Ag2CuF8 (space group P21/c) was studied in r2SCAN meta-GGA, where its formation energy per atom equals -1.36 eV/atom.

BPH6 (space group R3) was studied in r2SCAN+rVV10, where its G-modulus equals 7 GPa and its Young's modulus E equals 15 GPa.

Ac2O3 (space group P-3m1) was studied in r2SCAN meta-GGA, where its G-modulus equals 40 GPa and its Young's modulus E equals 107 GPa.

ZrCuBi (space group P4/nmm) was studied in rev-vdW-DF2, where its formation energy per atom equals -0.06 eV/atom.

Within HSE06 hybrid DFT, BaIrF6 (space group R-3) is found to have a theoretical band gap of 2.15 eV.

Within Eliashberg theory (on r2SCAN's linear response, with PBEsol's spin-orbit correction), Hf3ON3 (space group I-43m) (spin-orbit: if heavy) is found to have an isotropic Eliashberg T_c of 22.4 K, an anisotropic Eliashberg T_c (r2SCAN, with any spin-orbit correction) of 24.5 K, an electron-phonon coupling constant λ of 1.36, an ω_log (r2SCAN, with any SOC correction) of 20.4 meV, a Sommerfeld constant from r2SCAN with any spin-orbit coupling correction included of 8.76 mJ/(mol K²) and an intrinsic London penetration depth from r²SCAN, with any correction for spin-orbit coupling of 138 nm.

Within r2SCANh, Zn3ZrTi2N6 (space group Cc) (remark: without LO-TO splitting) is found to have an ω_max(Γ) of 780 cm⁻¹.

Within HSE06 hybrid DFT, CsRbZnPb (space group Pnma) is found to have a formation energy per atom of -0.15 eV/atom.

Within HSE06 hybrid DFT, Zr3SnO8 (space group P2) is found to have a theoretical band gap of 5.24 eV.

ordered Ge0.2Si0.8 (space group Pnma) was studied in HSE06+D3, where its theoretical smallest direct band-gap energy E_g,dir equals 1.17 eV, its theoretical energy gap including spin-orbit interaction equals 0.95 eV, its mass density equals 3.07 g/cc and its energy above the convex hull of competing phases equals 7 meV per atom. Experiment gives Ge0.2Si0.8 (alloy, amorphous) an optical gap of 1.62 eV (film, hydrogenated (a-Si1-xGex:H), glow discharge).

Within a fit to the RPA's screening (on r2SCAN's bands), Be8BAsSe2S6 (space group P3m1) is found to have an inverse screening length of 1.31 Å⁻¹.

Ta4W3 (space group P6/mmm) was studied in r2SCAN meta-GGA, where its formation energy per atom equals -0.01 eV/atom.

Within r2SCAN+rVV10, CdI (space group Pnnm) is found to have an atomic volume of 34.7 Å3/atom.

Within HSE06 hybrid DFT, Sr2CuNb5O10 (space group Pma2) is found to have a theoretical band gap of 1.62 eV.

A (110)-oriented surface of sperrylite (PtAs2) was studied in r2SCAN meta-GGA, where its surface energy γ equals 1.52 J/m2.

Ba2LuTaS6 (space group P2_1/c) was studied in HSE06 hybrid DFT, where its atomic volume equals 24.8 Å3/atom.